HSE06 on r2SCAN geometries predicts that an In atom (neighbours O at 2.05, 2.09, 2.12, 2.21, 2.40 and 2.42 Å; nearest metal Zn at 3.12 Å; 3.22 Å from the defect) at interstitial H (charge 0; as H on metal; nearest metals Zn at 1.8 Å, Ga at 2.2 Å, Zn at 2.4 Å, Zn at 2.6 Å and Ga at 2.7 Å) in melt-quenched amorphous InGaZnO4 (quench rate 3 K/ps) (remark: a learned potential made the glass; this method's Ga and In couplings were 30 to 70% too small in two measured radicals; the isotropic part lacks core polarization; this form is never the stable one in HSE06) has an A_iso(¹¹⁵In) of -26.0 MHz, an A_min(¹¹⁵In) (hyperfine principal value of smallest magnitude) of -25.2 MHz, an intermediate-magnitude principal value of the ¹¹⁵In hyperfine tensor of -25.6 MHz and a largest-magnitude principal value of the ¹¹⁵In hyperfine tensor of -27.3 MHz.
transition-state theory on rev-vdW-DF2//r2SCAN+rVV10 predicts that HfCl4 adsorbed on a full inhibitor layer of pyridine (bound by pyridine → C5H4N* + ½ H2; 4.6 per nm²), less one molecule per cell, on clean Mo(110) surface (in-plane cell area 1.54 nm², pressure of the gas 10 Pa) (remark: not checked against measurements; the inhibitors move aside, over an unknown barrier; with estimated vibrations) has a log10 θ_mol,eq (fractional, non-reactive) at 250 °C of -2.5.